With BEEF-vdW, we obtain for hexagonal Bi2Ge3O9 (P63/m, #176) a formation energy per atom of -1.52 eV/atom.